Computed values

When trigonal In2Al2AsP3 (space group #156) is calculated with r2SCAN meta-GGA, the formation energy is -0.50 eV per atom.
When orthorhombic B5N3PAs (space group #44) is calculated with DFT (PBEsol), the formation energy is -0.37 eV per atom.
We ran PET-OMat-S (machine-learned potential) on tetragonal BeAg2SnSe4 (space group #121) and found that its formation energy is -0.35 eV per atom.
We ran DFT-LDA on cubic Co2Sn3Ge (space group #224) and found that its formation energy is -0.15 eV per atom.